DFT results

Formula & Space group & Theory & Formation energy [eV per atom] & measured \\
\hline
LiClO4 & P-43m & HSE06 & -0.45 & LiClO4 (Pnma): formation enthalpy -382.2 kJ/mol (298 K) \\
NbVB₄ & P6/mmm & r2SCAN & -0.75 & - \\